NbMoSe4 in P-6m2, neutral O interstitial, 24-atom cell
functional: GFN1-xTB (tight binding)
density of states within about 0.4 eV of the Fermi energy: 0.414 states/eV per atom

HfSnO4 in Cmmm, No. 65, (100) facet, 13.5 Å film
functional: MS2
EA: 5.85 eV

CoAuPb4 in I422, (100) surface, 13.8 Å film
functional: LDA
density of states within about 0.2 eV of the Fermi energy: 0.681 states/eV per atom

orthorhombic magnesium silicon nitride in Pna2_1, No. 33, (100) facet, 10.6 Å film
functional: PBE
IP: 4.77 eV

Sn2GeSSe5 in Cm, sheet, 1 layer
functional: PBE+D3(BJ)
ΔE_f: -0.22 eV per atom

ruthenium oxide (RuO2) in P4_2/mnm, No. 136, Ga replacing Ru (GaRu), 1 in 8
functional: r2SCAN
density of states within about 0.4 eV of the Fermi energy: 0.582 states/eV per atom

tin(II) oxide (SnO) in Pmn2_1, No. 31, sheet, 1 layer
functional: HSE06@PBE
calculated direct band gap: 3.651 eV
measured: bulk SnO (P4/nmm): smallest direct gap = 2.27 eV

Cu3Al2InO6 in C2/m, No. 12
functional: MACE-MPA-0 (machine-learned potential)
G_VRH: 57.32 GPa
isotropic Young's modulus in the Voigt–Reuss–Hill (VRH) scheme: 151.6 GPa
largest normal-mode wavenumber at the simulation cell's Brillouin-zone center: 677.8 cm-1
formation energy referenced to the R-3m phases of CuInO2 and CuAlO2: 37.85 meV per atom

epsilon-FeSi-type nickel monosilicide, (001) facet, 8.9 Å film
functional: r2SCAN
remark: doubtful: it includes the strain energy of another functional's geometry
surface energy σ: 0.92 J/m²

MgCu2ZrC2 in P4/mmm, No. 123, neutral vacant Cu site (VCu), 24-atom cell, from the pure elements
functional: PBE
defect formation enthalpy ΔH_f: 1.73 eV

CdHg2ZnS2Se2 in Pmm2, No. 25
functional: PBEsol+D3(BJ)
calculated E_gap: 0.00 eV

Cu2SnBi in P-6m2, No. 187, (11-20) facet, 6.4 Å film
functional: PET-OMat-S (machine-learned potential)
surface energy σ: 0.66 J/m²

anti-CdCl2-type Cs2O in R-3m, (11-20) surface, 6.2 Å film
functional: r2SCAN
⟨d_NN⟩: 2.659 Å
film thickness measured between the outermost atomic centers: 4.412 Å
minimum nearest-neighbour distance: 2.577 Å

magnesium orthotellurate (Mg3TeO6) in R-3, No. 148, N replacing O (NO) (site 1 of 2), 1 in 24
functional: PBEsol
remark: doubtful
maximum local spin moment: 0.561 μ_B

TiCoSi in Pnma, No. 62, (010) facet, 5.5 Å film
functional: PBEsol
vacuum work function: 4.55 eV

ScGe2SbTe5 in P3m1, No. 156, Zr replacing Sc (ZrSc), 1 in 4
functional: rev-vdW-DF2
remark: doubtful
total spin moment m_s of the cell: 0.334 μ_B
maximum local spin moment: 0.104 μ_B

GeSb2Se4 in R-3m, No. 166, (10-11) facet, 10.6 Å film
functional: PBE
remark: doubtful
density of states within about 0.2 eV of the Fermi energy: 0.415 states/eV per atom

TaNb3N4 in Cm, No. 8
functional: r2SCAN
a: 7.698 Å
b-axis lattice constant: 2.950 Å
unit-cell parameter c: 7.698 Å

InGa3Te2SeS in Cm, No. 8
functional: r2SCAN+D3(BJ)
average electron effective mass: 0.17 m_e

CuPt-ordered GaAlAs2, (11-20) facet, 8.0 Å film
functional: PBE
EA: 4.12 eV

TiSnS2Se2 in C2/m, sheet, 2 layers
functional: PBE
density of states within about 0.2 eV of the Fermi energy: 0.235 states/eV per atom

Y2Ni2BiSb in R3m, No. 160
functional: PET-OMat-S (machine-learned potential)
ΔE_f: -0.78 eV per atom

YLuZn17 in R3m
functional: PET-OMat-S (machine-learned potential)
transverse wave speed c_T in a polycrystalline solid: 2.411 km/s
θ_D from elastic constants: 316.9 K

Si2Ge5C in P-42m, No. 111
functional: GFN1-xTB (tight binding)
volume: 20.8 Å³ per atom